First-principles data

DD-RSH-CAM predicts that orthorhombic ordered Ga0.5Al0.5N in Pmmn (+1.5% shear strain between [010] and [001]) has a calculated minimum direct band gap of 4.238 eV.

PET-MAD-S 1.6 (machine-learned potential) gives trigonal ScGaAlN3 in P3m1 a lowest ω_opt(Γ) (< 0 if imaginary) of 140.4 cm-1.